DFT (PBEsol) gives B3 BeTe (+3.6% biaxial strain in the (110) plane, other dimensions held) an average nearest-neighbor distance of 2.470 angstrom, a smallest first-neighbour distance of tellurium of 2.470 angstrom and a first-shell Te bond distance (max.) of 2.505 angstrom. DFT (PBEsol) predicts that ZrRuNb2N4 [P-6m2] (on the lattice of ZrTaNb2N4) has an average nearest-neighbor distance of 2.197 angstrom and a ⟨d⟩ from the Ru site to its 6 NNs of 2.202 angstrom. DFT (PBEsol) gives Ca3SiN [Pm-3m] (on the lattice of Ca3GeN) an average nearest-neighbor distance of 2.575 angstrom and a ⟨d⟩ from the Si site to its 12 NNs of 3.363 angstrom. DFT (PBEsol) gives Ni2AgGe [Fm-3m] (on the lattice of Ni2AgSn) an average nearest-neighbor distance of 2.636 angstrom and a ⟨d⟩ from the Ge site to its 8 NNs of 2.636 angstrom.